First-principles data

| crystal | space group | theory | E_f [eV atom⁻¹] |
|---|---|---|---|
| ordered MgTe0.08S0.92 | Immm, No. 71 | r²SCAN | -1.59 |